Simulation summary

Task: estimate the r²SCAN+rVV10 result for RbAcSiS4 in P21/m.
Answer: electron density of states mass 1.7 m_e, effective density of conduction states at 300 K 5.5e+19 per cm³, distance to the next conduction band 0.54 eV, hole mass 0.95 m_e, hole density of states mass 5.1 m_e and effective density of valence states at 300 K 2.9e+20 per cm³

Task: estimate the DFT-r2SCAN result for Zr4In3 in P6/mmm.
Answer: absorption of a small sphere in water (400 to 700 nm) 16 μm²/μm³ and absorption of a small sphere in water (700 to 1350 nm) 5.4 μm²/μm³